Simulation summary

We ran rev-vdW-DF2 on Hf(N(CH3)2)2CpN adsorbed on Hf/N-terminated HfN(100) and found that its shortest adsorbate-to-substrate Hf–N bond distance is 2.48 Å, its minimum Hf-Hf bond length between adsorbate and surface is 3.15 Å, its shortest adsorbate-to-substrate N–Hf bond distance is 1.98 Å, its maximum Hf-N bond length within the adsorbate is 2.44 Å, its d(C–N) in the adsorbate is 1.47 Å and its maximum Hf-C bond length within the adsorbate is 2.69 Å.